Simulation summary

hexagonal Hf2ZnB2 in P-6m2, no. 187 was studied in r²SCAN, where its D$_{calc}$ equals 10.70 g/cm^3, its energy above the lowest-energy combination of other phases equals 110 meV/atom, its cohesive energy equals 5.95 eV per atom and its density of states at the Fermi level equals 0.49 per eV per atom. Within r²SCAN, La3MgN in Pm-3m is found to have a D$_{calc}$ of 5.43 g/cm^3, an energy above the lowest-energy combination of other phases of -37 meV/atom, a cohesive energy of 4.37 eV per atom and a density of states at the Fermi level of 0.86 per eV per atom. Within r²SCAN, beta-osmium tetraphosphide is found to have a D$_{calc}$ of 6.66 g/cm^3, an energy above the lowest-energy combination of other phases of -35 meV/atom and a cohesive energy of 4.80 eV per atom. In the lab, OsP4 (P-1) shows a density of 6.73 g/cm³ (h (triclinic), 298 K, X-ray density). cubic LiAg$_3$Br$_4$ in Pm-3m, cubic was studied in r²SCAN+rVV10, where its D$_{calc}$ equals 5.82 g/cm^3, its energy above the lowest-energy combination of other phases equals 16 meV/atom and its cohesive energy equals 2.88 eV per atom. Within r²SCAN, tetragonal Au$_4$Zn$_3$Al$_5$ in P-42m, tetragonal is found to have a D$_{calc}$ of 8.53 g/cm^3, an energy above the lowest-energy combination of other phases of 24 meV/atom, a cohesive energy of 3.36 eV per atom and a density of states at the Fermi level of 0.35 per eV per atom. Within r²SCAN, tetragonal zinc bromide in P4$_1$2$_1$2, tetragonal is found to have a D$_{calc}$ of 4.08 g/cm^3, an energy above the lowest-energy combination of other phases of 18 meV/atom and a cohesive energy of 2.40 eV per atom. In the lab, ZnBr2 (I41/acd) shows a density of 4201 kg/m³ (298 K) and a cohesive energy of 2.36 eV per atom (heats of formation). orthorhombic AgMoO$_2$(AsO$_4$) in P2$_1$2$_1$2$_1$, orthorhombic was studied in r²SCAN, where its D$_{calc}$ equals 5.00 g/cm^3, its energy above the lowest-energy combination of other phases equals 29 meV/atom and its cohesive energy equals 4.60 eV per atom. Within r²SCAN, rhombohedral SrRuZnH$_6$ in R3m, rhombohedral is found to have a D$_{calc}$ of 4.44 g/cm^3, an energy above the lowest-energy combination of other phases of 49 meV/atom and a cohesive energy of 2.95 eV per atom.